1. CoGa2 (P4/mmm, no. 123): r²SCAN e-ph resistivity at 300 K (I ∥ ab) 7.735 micro-ohm cm, phonon resistivity ρph parallel to c at T = 300 K 16.23 micro-ohm cm, e-ph coupling constant 0.360, electronic mean free path ℓ at 300 K 12.43 nm